Calculated properties

Sn2CO2, sheet; PBEsol; lattice constant a 3.453 Å; mean distance to the nearest neighbour 2.029 Å; height between the outermost atoms 4.550 Å; shortest distance from Sn to its first shell of neighbours 2.002 Å; longest distance from Sn to its first shell of neighbours 2.139 Å
GaAlNSb (Pmm2); r2SCAN; density of states within about 0.2 eV of the Fermi level 0.272 states/eV per atom; mean Fermi velocity 7.852 10⁵ m/s